First-principles data

Task: estimate the DFT-HSE06 result for an O self-interstitial next to interstitial H in alpha-quartz SiO2 (charge 0, spin 1/2, about C1 symmetry, nucleus: Si with 4 O at 1.59 to 1.63 Å, 3.14 Å from the atom with the most spin) (remark: the isotropic part lacks core polarization).
Answer: smallest-magnitude principal value of the ²⁹Si hyperfine tensor 1.32 MHz, middle principal silicon-29 HFC value by magnitude 2.00 MHz and ²⁹Si principal hyperfine coupling constant of largest magnitude 2.69 MHz

Q: What does DFT-HSE06 give for a C monovacancy next to an O dopant on a C site in 3C-SiC (F-43m) (3C polytype, charge +1, spin 1/2, about Cs symmetry, nucleus: Si with 2 C at 2.02 Å and 3 Si at 2.35 to 2.63 Å, 2.63 Å from the atom with the most spin) (remark: the isotropic part lacks core polarization)?
A: The smallest-magnitude principal value of the ²⁹Si hyperfine tensor is 79.0 MHz, the middle principal silicon-29 HFC value by magnitude is 98.6 MHz and the ²⁹Si principal hyperfine coupling constant of largest magnitude is 111 MHz.

Task: estimate the DFT-HSE06 result for a divacancy (V2) in Si (charge -1, spin 1/2, about Cs symmetry, nucleus: Si with 4 Si at 2.35 to 2.37 Å, 8.86 Å from the atom with the most spin, mean of 2 alike) (remark: the ground state is unsure; may not be the lowest state of this charge; may be spin-contaminated; not the lowest state that a search found; the isotropic part lacks core polarization).
Answer: smallest-magnitude principal value of the ²⁹Si hyperfine tensor 21.7 MHz, middle principal silicon-29 HFC value by magnitude 22.5 MHz and ²⁹Si principal hyperfine coupling constant of largest magnitude 33.9 MHz

Q: What does DFT-HSE06 give for a Sb dopant on a N site in β-Si3N4 (P6_3/m) (charge -1, spin 1/2, on the N site with 3 Si at a mean 1.74 Å, about Cs symmetry, nucleus: Si with 4 N at 1.68 to 1.75 Å, 3.1 Å from the atom with the most spin, mean of 2 alike) (remark: this charge is never the stable one; the isotropic part lacks core polarization)?
A: The smallest-magnitude principal value of the ²⁹Si hyperfine tensor is -97.4 MHz, the middle principal silicon-29 HFC value by magnitude is -98.1 MHz and the ²⁹Si principal hyperfine coupling constant of largest magnitude is -115 MHz.